We ran r²SCAN+rVV10 in VASP on OH adsorbed on an amorphous Si$_3$N$_4$ surface carrying 4.3 NH$_2$ and 4.3 NH groups per nm² (not dissociated, surface concentration 0.86E14 cm-2) (remark: not checked against measurements; one small patch, and a learned potential made the glass; the surface is metastable, as it has a lower form; a bond of the surface opens) and found that its adsorption energy E$_{ads}$ (negative = exothermic) is -2.92 eV.
We ran RPBE//rev-vdW-DF2 on SiCl$_2$ adsorbed at the Si-terminated (011) face of MnP-structured RhSi, with axes b < a < c (remark: the same calculation in rev-vdW-DF2 missed its lab check) and found that its E$_{ads}$ (negative if bound) is -1.89 eV and its formation energy E$_f$ with respect to gaseous HCl, SiH$_4$ and H$_2$ is -1.98 eV.
We ran r²SCAN+rVV10 on acetic acid adsorbed on fluorinated β-Ga2O3(010), with 2.9 terminal F and 8.7 bridging F per nm² (not dissociated, surface concentration 0.73E14 cm-2) (remark: not checked against measurements; the surface is metastable, as it has a lower form) and found that its adsorption energy E$_{ads}$ (negative = exothermic) is -1.89 eV.
When Co(CO)$_4$ adsorbed on the Co/Si-terminated CoSi$_2$(110) surface is calculated with optB88-vdW//rev-vdW-DF2 (remark: the same calculation in rev-vdW-DF2 missed its lab check; a pose with a barely broken bond is lower; some starts fell apart, so it may be short-lived), the E$_{ads}$ (negative if bound) is -1.77 eV and the E$_f$ (vs. Co(s), CH$_4$(g), H$_2$O(g), H$_2$(g)) is 6.45 eV.
We ran vdW-DF2 on adsorbed TMA on clean molybdenum (110) (not dissociated, surface concentration 0.89E14 cm-2) (remark: the same calculation in r2SCAN+rVV10 missed its lab check; counts from the monomer, though the vapour can be largely dimers; at best metastable, as a reacted form is lower in r2SCAN+rVV10) and found that its adsorption energy E$_{ads}$ (negative = exothermic) is -0.84 eV.
When AlMe2Cl adsorbed on amorphous SiO2 with 4.1 OH per nm² (not dissociated, surface concentration 0.69E14 cm-2) is calculated with HSE06-D3//r²SCAN+rVV10 (remark: the same calculation in r2SCAN+rVV10 missed its lab check; one small patch, and a learned potential made the glass; counts from the monomer, though the vapour can be largely dimers; the surface is metastable, as it has a lower form), the adsorption energy E$_{ads}$ (negative = exothermic) is -1.54 eV.
We ran r²SCAN+rVV10 in VASP on TiI₄ on the bare TiN(100) surface (molecular adsorption, coverage 0.86 nm⁻²) (remark: this method missed its lab check) and found that its adsorption energy E$_{ads}$ (negative = exothermic) is -4.43 eV.
When atomic Br adsorbed on Si-terminated HfSi(210) (axes b < c < a) is calculated with rev-vdW-DF2 (remark: this method missed its lab check), the E$_{ads}$ (negative if bound) is -3.51 eV and the formation energy relative to HBr(g) and H$_2$(g) is -1.83 eV.